{"compound": "orthorhombic Ba₄Ag₄Ge₂Te₉", "space_group": "Pbam, no. 55", "system": "elements: metals", "method": "DFT-r2SCAN", "remark": "another defect is cheaper", "formation energy E_f of the most favorable swap defect between two different elements [eV]": 1.89}
{"compound": "triclinic Bi₃InTa₄O₁₆", "space_group": "P1, no. 1", "method": "r2SCAN+rVV10", "m_e* [m_0]": 2.36}
{"compound": "monoclinic Sr₈Ca₁₅TiSb₁₆", "space_group": "Cm, no. 8", "method": "HSEsol", "total magnetic moment per atom [μB/atom]": 0.05}
{"compound": "rhombohedral Sb₂Te₂S", "space_group": "R3̄m, no. 166", "method": "r2SCAN+rVV10", "ρ [g/cm3]": 5.88, "E_hull (compound itself excluded from the hull) [meV per atom]": 2, "cohesive energy E_c [eV per atom]": 2.92}
{"compound": "rhombohedral ordered InTe₀.₅Se₀.₅", "space_group": "R3m, no. 160", "method": "r2SCAN+rVV10", "bulk elastic modulus [GPa]": 26}
{"compound": "tetragonal Sr₅B₄TeO₁₄", "space_group": "P4/mnc, no. 128", "method": "DD-r2SCANH with spin-orbit coupling", "offset of the lowest direct gap above the band gap computed with DD-r²SCANH [eV]": 0.17}
{"compound": "BaGaN", "space_group": "Cmcm", "method": "r2SCAN+rVV10", "mean atomic volume [Å³/atom]": 22.3}
{"compound": "Cs2MnCl4F2", "space_group": "I4/mmm", "system": "(101) surface", "method": "the study of adsorption in HSE06+D4 (starting from r2SCAN's structures)", "ΔE_ads(CO) at the HSE06-D4 level [eV]": -0.21}
{"compound": "monoclinic Hg₂O(NO₃)", "space_group": "P2₁/c, no. 14", "method": "DD-r2SCANH with spin-orbit coupling", "offset of the lowest direct gap above the band gap computed with DD-r²SCANH [eV]": 0.00}
{"compound": "cubic Li₂PdSb", "space_group": "Fm3̄m, no. 225", "method": "r2SCAN+rVV10", "ρ [g/cm3]": 6.57, "E_hull (compound itself excluded from the hull) [meV per atom]": 167, "cohesive energy E_c [eV per atom]": 3.14, "DOS at the Fermi level [per eV per atom]": 0.31}
{"compound": "MgTa2N3", "space_group": "P63/mcm", "method": "r2SCANh", "total magnetic moment per atom [μB/atom]": 0.00}
{"compound": "tetragonal ZnIn₂SnP₄", "space_group": "I4̄2m, no. 121", "method": "HSEsol", "enthalpy of formation [eV per atom]": -0.28}
{"compound": "K3TlPr4Te8", "space_group": "R-3m", "method": "r2SCAN+rVV10", "enthalpy of formation [eV per atom]": -1.57}
{"compound": "Y2Ni5Cu5", "space_group": "Pmmm", "system": "(120) surface, no spin", "method": "RPBE", "surface energy σ [J/m²]": 1.39}
{"compound": "orthorhombic LaCo₅P₃", "space_group": "Cmcm, no. 63", "method": "DFT-r2SCAN", "total magnetic moment per atom [μB/atom]": 0.36}
{"compound": "tetragonal AgZnGaSe₃", "space_group": "I4̄2d, no. 122", "system": "(001)-oriented surface", "method": "DFT-r2SCAN", "surface energy σ [J/m²]": 0.44}
{"compound": "Gd7FeSc8O16", "space_group": "R-3m", "method": "DFT-r2SCAN", "enthalpy of formation [eV per atom]": -2.91}
{"compound": "tetragonal Ti₃Ge", "space_group": "P4₂/n, no. 86", "method": "DFT-r2SCAN", "mean atomic volume [Å³/atom]": 16.9}
{"compound": "orthorhombic ordered Mg₀.₅Hg₀.₅Se", "space_group": "Pmn2₁, no. 31", "method": "G0W0 from r2SCAN (with r2SCAN's spin-orbit coupling added)", "calculated lowest direct G₀W₀ quasiparticle gap including SOC [eV]": 1.50, "calculated E_g,dir − E_g (G0W0+SOC) [eV]": 0.00}
{"compound": "orthorhombic W₂Mo₃Si₃", "space_group": "Ibam, no. 72", "system": "(031)-oriented surface", "method": "DFT-r2SCAN", "surface energy σ [J/m²]": 2.63}
{"compound": "tetragonal ordered In₀.₅Ga₀.₅Bi", "space_group": "I4̄2d, no. 122", "system": "(102)-oriented surface", "method": "r2SCAN+rVV10", "surface energy σ [J/m²]": 0.47}
{"compound": "tetragonal ScMn₂Al₅", "space_group": "I4/mmm, no. 139", "system": "(001)-oriented surface", "method": "DFT-r2SCAN", "adsorption energy E_ads of F at the r2SCAN level [eV]": -1.955}
{"compound": "hexagonal ordered W₀.₇₅Mo₀.₂₅Se₂", "space_group": "P6̄m2, no. 187", "method": "optB86b-vdW", "ρ [g/cm3]": 8.59, "E_hull (compound itself excluded from the hull) [meV per atom]": 1}
{"compound": "orthorhombic YNiIn₂", "space_group": "Cmcm, no. 63", "system": "(010)-oriented surface, non-spin-polarized", "method": "DFT-r2SCAN", "workfunction [eV]": 3.22}